Simulation summary

Formula, Symmetry, Case, Functional, Remark, Total spin moment per cell [Bohr magnetons], Maximum spin magnetic moment on a single atom [Bohr magnetons]
Ba₂CrFO₃, "P4/nmm, No. 129", "neutral V_Ba center (next to 5 F and 4 O), 28-atom supercell", r²SCAN+rVV10, -, 10, 2.334
Sn3O4, P21/c, "As substituting for O (site 1 of 2), 1 in 16", rVV10, "doubtful: the moment doesn't fit the electron count, so bands are partly filled on this k-mesh", 0.881, 0.269
Mg2Zn6S7Se, Pm, "P substituting for S (site 1 of 7), 1 in 14", r2SCAN meta-GGA, doubtful, 0.333, 0.137
CuC4N2H4Cl2, -, "Hg substituting for Cu in a sheet, 1 in 4", DFT-LDA, -, 2.999, 0.504
WMo4S8Se2, Cm, "Br substituting for S (site 4 of 8), 1 in 24", r2SCAN meta-GGA, -, 1, 0.364
BaO₈S₂V, "R3̄, No. 148", "W_V center, 1 of 4 replaced", r²SCAN+rVV10, -, 11, 2.449
AlBeGaSe₄, "I4̄, No. 82", "Pb_Al center, 1 of 8 replaced", vdW-DF-cx, "doubtful: the moment doesn't fit the electron count, so bands are partly filled on this k-mesh", 0.732, 0.086
K₂N₄TiW, "I4̄, No. 82", "neutral V_N center, 40-atom supercell", TM, -, 1, 0.190
CdSSeZn, "Pm, No. 6", "Bi_S center (site 1 of 4), 12.5% Bi substitution", DFT (PBEsol), "doubtful: the moment doesn't fit the electron count, so bands are partly filled on this k-mesh", 0.556, 0.123
Mg2CdHgTe4, I-4, "Sb substituting for Te, 1 in 16", DFT-LDA, "doubtful: the moment doesn't fit the electron count, so bands are partly filled on this k-mesh", 0.827, 0.153
BiB2O4F, P32, "Ge substituting for B (next to 1 F and 3 O), 1 in 6", TM, -, 1, 0.268
Ge₁₁Sn₅, "P4̄m2, No. 115", "neutral V_Sn center (site 2 of 3), 32-atom supercell", r²SCAN+D3(BJ)-ATM, doubtful, 0.378, 0.031
BiGaO₃, "P2₁/c, No. 14", "Mg_Ga center, 1 of 8 replaced", r2SCAN meta-GGA, -, 1, 0.203
ε-indium monoselenide, "P-6m2, hexagonal", "substitutional Re impurity at the Se site (site 1 of 2), 1 out of 16", DFT-LDA, -, 2.985, 2.299
MgC₂ (magnesium acetylide), "P4₂/mnm, No. 136", "Re_Mg center, 1 of 16 replaced", rev-vdW-DF2, -, 0.997, 0.690
Ag2MnF5, C2/c, "Hg substituting for Ag, 1 in 8", DFT (PBEsol), doubtful: it relaxed to a cell whose proportions differ from the given one's by over 8%, 1, 3.289